Calculated properties

Formula, Theory, Remark, Result
lone Ag ad-atom on Mo(211), r2SCAN+rVV10, this method missed its lab check on barriers; the slab's magnetism may be an artefact, hopping barrier along the easiest diffusion direction 0.218 eV; hopping barrier in the direction with the second-lowest diffusion barrier 0.878 eV
"P/AlN(10-10) (single adatom, bare surface)", DFT-PBEsol, the same calculation in r2SCAN+rVV10 missed its lab check on barriers, hopping barrier along the easiest diffusion direction 1.070 eV; hopping barrier in the direction with the second-lowest diffusion barrier 2.290 eV
a single Ir adatom on monolayer MoS2, HSE06//r2SCAN+rVV10, the same calculation in r2SCAN+rVV10 missed its lab check on barriers, hopping barrier along the easiest diffusion direction 1.041 eV
lone B ad-atom on Zn(0001), r2SCAN+rVV10, "this method missed its lab check on barriers; the adatom is metastable, as it's lower once it enters or rearranges the surface; the adatom is partly embedded, or the surface buckles under it", hopping barrier along the easiest diffusion direction 0.288 eV
isolated Cu adatom on Rh(111) covered with 0.25 ML of O, DFT-PBEsol, not checked against measurements; the search for paths was incomplete; the added element's arrangement is assumed, hopping barrier along the easiest diffusion direction 0.496 eV
single hydrogen adatom on bare WC(0001) ending in W, RPBE, the same calculation in r2SCAN+rVV10 missed its lab check on barriers, hopping barrier along the easiest diffusion direction 0.352 eV
lone Bi ad-atom on Pt(111), DFT-PBEsol, the same calculation in r2SCAN+rVV10 missed its lab check on barriers, hopping barrier along the easiest diffusion direction 0.216 eV
a single Mn adatom on bare TaC(100), rev-vdW-DF2, the same calculation in r2SCAN+rVV10 missed its lab check on barriers, hopping barrier along the easiest diffusion direction 0.189 eV
a single Ga adatom on Ir(100), RPBE, the same calculation in r2SCAN+rVV10 missed its lab check on barriers, hopping barrier along the easiest diffusion direction 0.691 eV; activation energy for adatom exchange with a surface atom 1.317 eV
one cobalt adatom on a 1×1 commensurate niobium overlayer two atomic layers thick on Ta(110), RPBE, not checked against measurements; functionals disagree on its spin; the added element's arrangement is assumed, hopping barrier along the easiest diffusion direction 0.377 eV
a single Nb adatom on W(100), DFT-PBEsol, the same calculation in r2SCAN+rVV10 missed its lab check on barriers, hopping barrier along the easiest diffusion direction 1.611 eV; hopping barrier in the direction with the second-lowest diffusion barrier 2.294 eV; activation energy for adatom exchange with a surface atom 2.007 eV
a single Co adatom on graphene under 1.5% of biaxial tension, r2SCAN+rVV10, this method missed its lab check on barriers; functionals disagree on its spin, hopping barrier along the easiest diffusion direction 0.111 eV
"a single Fe adatom on Si(100)-(2×1), with one Cl on each dimer atom", r2SCAN+rVV10, "this method missed its lab check on barriers; the search for paths was incomplete; the adatom is metastable, as it's lower once it enters or rearranges the surface; it may sink or react before it hops; it lies within the top layers, so is no ordinary adatom; may depend on the cell and k-mesh", hopping barrier along the easiest diffusion direction 0.899 eV; hopping barrier in the direction with the second-lowest diffusion barrier 0.910 eV
single Hf atom adsorbed on TiN(111) with a complete O overlayer at the bulk-continuation N sites, rev-vdW-DF2, the same calculation in r2SCAN+rVV10 missed its lab check on barriers; an idealized termination, hopping barrier along the easiest diffusion direction 1.163 eV
lone Ir ad-atom on Nb(110), DFT-PBEsol, the same calculation in r2SCAN+rVV10 missed its lab check on barriers, hopping barrier along the easiest diffusion direction 0.625 eV
single Cl adatom on a WS2 monolayer, rev-vdW-DF2, the same calculation in r2SCAN+rVV10 missed its lab check on barriers, hopping barrier along the easiest diffusion direction 0.170 eV
a single Cu adatom on Al(111) with Si in a quarter of its top layer, RPBE, "not checked against measurements; the adatom is metastable, as it's lower once it enters or rearranges the surface; it's partly embedded in the top layer; the added element's arrangement is assumed", hopping barrier along the easiest diffusion direction 0.347 eV; activation energy for adatom exchange with a surface atom 0.089 eV
single W adatom on Cu(111) with Pb in a quarter of its top layer, r2SCAN+rVV10, "not checked against measurements; the adatom is metastable, as it's lower once it enters or rearranges the surface; functionals disagree on its spin; the added element's arrangement is assumed", hopping barrier along the easiest diffusion direction 0.746 eV; activation energy for adatom exchange with a surface atom 1.068 eV
lone Pb ad-atom on Fe(100), RPBE, the same calculation in r2SCAN+rVV10 missed its lab check on barriers, hopping barrier along the easiest diffusion direction 0.381 eV; activation energy for adatom exchange with a surface atom 0.793 eV
single palladium adatom supported on monolayer SnS2 in the 1T phase, r2SCAN+rVV10, this method missed its lab check on barriers, hopping barrier along the easiest diffusion direction 0.946 eV
lone W ad-atom on Os(0001), r2SCAN+rVV10, this method missed its lab check on barriers, hopping barrier along the easiest diffusion direction 0.707 eV
single Co adatom on Ru(0001) with Ag in a quarter of its top layer, RPBE, not checked against measurements; the added element's arrangement is assumed, hopping barrier along the easiest diffusion direction 1.020 eV